initially bare monoclinic HfO2(-111), then modified (added HBr: 0.8 per nm²), recoil ejection of OH from the surface, kick along the outward normal to the group OH as a whole, which has 2 O-Hf bonds to the surface and whose O lies 1.11 Å below the highest atom, 1.31 nm² cell at 0 K, one trajectory after a recoil of 7.527 eV; r2SCAN molecular dynamics; Δz of OH at 5.97 fs: 0.54 Å; Δz of OH at 12.69 fs: 1.06 Å; Δz of OH at 20.54 fs: 1.57 Å; Δz of OH at 29.46 fs: 2.04 Å; Δz of OH at 41.46 fs: 2.56 Å; Δz of OH at 54.62 fs: 3.04 Å